First-principles data

Crystal & Space group & Method & Formation enthalpy [eV atom⁻¹] \\
\hline
Hf₂OsZn & Fm3̄m, #225 & DFT (r2SCAN) & -0.4 \\